First-principles data

PBEsol on r2SCAN+rVV10 geometries run on a free-standing (111) film of 5 cation layers cut from polar orthorhombic (Pca21) ZrO2, polar axis c, with 1 × (O replaced by 2 Cl) on each face per 46 Å² cell (remark: not checked against measurements) finished: energy of the parent bulk crystal relative to the bulk monoclinic (P21/c) phase = 52.3 meV per cation
ωB97X-D3(BJ) run on gaseous GeH3Me, name: methylgermane finished: Hirshfeld charge on Ge = 0.28 e, partial charge (Hirshfeld) per terminal H on the central Ge = -0.07 e, Hirshfeld charge on the CH₃ ligand = -0.08 e
harmonic transition-state theory on optB88-vdW//rev-vdW-DF2 run on *CH₃CH(CH)NC(CH₃)NCH(CH₂)CH₃ → *CH₃CH(CH)NC(CH₃)NCH(CH)CH₃ + *H over Co(0001) (remark: the same calculation in rev-vdW-DF2 missed its lab check on barriers) finished: log10(kf/s⁻¹) at 200 °C = 8.9, log10(kf/s⁻¹) at 300 °C = 9.7, log10(kf/s⁻¹) at 400 °C = 10.3, lg(k_rev/s⁻¹) at 300 °C, site-normalised, unit coverages = 6.9
PBEsol run on antipolar Pbca phase of Hf₀.₅Zr₀.₅O₂ with 6.25% of the cations replaced by Y, another 3.12% by Ge and 1.56% of the O atoms removed for charge compensation, zero external stress, random alloy modelled by one Zr₁₅Hf₁₄Y₂GeO₆₃ SQS (remark: not checked against measurements) finished: short lattice constant of the pseudocubic cell = 5.029 Å, second-longest pseudocubic lattice parameter = 5.061 Å, longest pseudocubic lattice parameter = 5.239 Å
HSE06 on r2SCAN+rVV10 geometries run on bulk BaTiO₃ in the tetragonal P4mm phase, unstressed (remark: not checked against measurements) finished: calculated bandgap energy = 3.3 eV
LAK on r2SCAN geometries run on InGaZnO₄ in the amorphous state, O atom (bonded to 1 In, 1 Ga and 2 Zn; 2.64 Å from the defect) at interstitial H (charge -1; as a hydroxyl; nearest metals Ga at 2.3 Å, Ga at 2.4 Å, Zn at 2.4 Å, In at 2.6 Å and Zn at 2.7 Å) (remark: such values missed their lab check; a learned potential made the glass; it may ionize in a larger cell; metals trap two of the electrons, and in HSE06 such forms are almost never as stable as charge +1; includes a lasting rearrangement of the glass) finished: C_Q(¹⁷O) = 2.99 MHz
r2SCAN+rVV10 run on alpha-cristobalite SiO₂ (101) surface, single silanol coverage 4.9 /nm², reaction O-ZrCl3* + H2O + H2O → O-ZrCl2(OH)* + HCl + H2O (co-reactant's ligand exchange; following O-H* + ZrCl4 → O-ZrCl3* + HCl; the grafted Zr is bonded to one O and one OH of the surface), in-plane supercell area 1.63 nm² (remark: not checked against measurements) finished: pre-reaction co-adsorption energy of both molecules, negative for binding = -1.90 eV, overall reaction energy, from separated reactants to separated products = 0.27 eV, reaction energy ΔE, separated reactants → adsorbed products (before desorption) = -0.74 eV, energy required to desorb both gaseous products = 1.01 eV
rev-vdW-DF2 run on vacancy of S beside a vacancy of S in the same plane in free-standing monolayer MoSSe (Janus 2H) (remark: such values missed their lab check) finished: (-1/-2) level relative to the valence band maximum = 2.27 eV, (-1/-2) level's depth below the conduction band minimum = -0.65 eV, (-1/-2) transition level referenced to vacuum = -3.60 eV
PBEsol ΔSCF on r2SCAN+rVV10 geometries run on Si₀.₅Ge₀.₅(100)-(2×1) with the dangling bond of every dimer atom saturated by one H, surface Ge atom (bonded to H and 2 Ge, and to Cl of the adsorbate; level with the adsorbate-free surface's top heavy atom) beside reacted SOCl2 (split into ClOS (on Si) and Cl (on Ge)), adsorbed at a surface density of 0.82 × 10¹⁴ per cm² (remark: its lab check passed, but had no case like this; one random arrangement of the alloy; a 3p hole stands in for the 3d one; other products may be lower) finished: Ge 3d5/2 core-level binding energy (CLBE, from the surface's pre-adsorption vacuum level, aligned to one measured peak) = 34.47 eV, Ge 3d5/2 CLS relative to the substrate component = 0.78 eV
rev-vdW-DF2 run on Rh(cyclo[C(CHCH3)CHCHCHCH]) adsorbed on Rh(111) finished: q_Bader(ads) = -0.10 e, adsorbate-induced work function change, one adsorbate per 1.01 nm² = -1.45 eV, highest-frequency harmonic mode of the adsorbate = 3084 cm-1
LAK on r2SCAN geometries run on a-Ga-Zn-O (cation ratio Ga:Zn = 5:1), O atom (bonded to 3 Ga and 1 Zn; to 3 Ga without the defect; 3.72 Å from the defect) at an O vacancy (charge +2; the missing O was bonded to 3 Ga; nearest metals Ga at 2.3 Å, Ga at 2.3 Å, Ga at 2.6 Å, Ga at 2.8 Å and Ga at 3.5 Å) (remark: such values missed their lab check; a learned potential made the glass) finished: C_Q(¹⁷O) = -3.04 MHz
transition-state theory on rev-vdW-DF2//r2SCAN+rVV10 run on OH- and NH-terminated β-Si₃N₄(0001) (6.0 OH/nm², 6.0 NH/nm²), reaction O-H* + MoCp2H2 → O-MoH(C5H5)2* + H2 (MoCp2H2 = bis(cyclopentadienyl)dihydridomolybdenum), 10 Pa gas pressure, 1.50 nm² cell (remark: this method missed its lab check on sticking probabilities; the slab has a lower form; with estimated vibrations) finished: Arrhenius activation energy for reaction from the adsorbed state (250 °C) = 1.47 eV, log10 k_fwd (k_fwd in s⁻¹, adsorbed reactant) at 250 °C = -1.0, decadic logarithm of the reverse reaction rate constant, k in s⁻¹, at 250 °C = 0.0, decadic logarithm of the reaction probability per incident molecule at 250 °C = -12.3
ωB97M-V//ωB97X-D3(BJ) run on formation of the NH₂⁻ fragment ion from gas-phase AlF₂(NH₂)⁻ by neutral loss of AlF₂ (remark: not checked against measurements) finished: E_diss at 0 K = 4.20 eV
PBEsol + Boltzmann transport run on D022 Al3Hf(112) roughened by a half-monolayer strip of its own atoms between two straight steps, about 11.1 Å between adjacent steps, 116 Å² simulation cell area (remark: the same calculation in r2SCAN missed its lab check on pure metals) finished: surface diffuseness 1 − p (0 = fully specular) = 0.665, current-direction-averaged slope of film resistivity versus inverse thickness per surface, thick-film limit = 17.59 μΩ cm nm, single-surface contribution to Δρ·d in a thick film with [11-1] current parallel to the steps = 18.12 μΩ cm nm, thickness times the resistivity added by one surface of a thick film, for current crossing the steps along [1-10] = 17.02 μΩ cm nm
r2SCAN run on single missing O atom in a stack of monoclinic ZrO₂(010) between two TiN(001) electrodes with 5.5 further O atoms per nm², interface 1, m-ZrO₂ side, 7.1 Å from the electrode's surface plane, site bonded to 4 Zr, 9.2×10¹³ /cm² (remark: one site in one model; another charge is nearly as low) finished: charge state at the electrode Fermi level = 1 e, defect-to-electrode electron transfer (Bader charge analysis) = 0.37, closest Zr-Zr approach across the vacancy = 3.60 Å
HSE06 on r2SCAN+rVV10 geometries run on wurtzite AlN with Zn on 16.7% of the cation sites and Hf on 16.7% of the cation sites, (0001) film at +1% biaxial strain, one quasi-random Al32Zn8Hf8N48 cell (remark: this method missed its lab check) finished: calculated bandgap energy (counting any defect levels) = 3.3 eV